Formula & Space group & Functional & Calculated band gap [eV] \\
\hline
CuO & P4$_2$/mmc & LDA (VWN) & 0.00 \\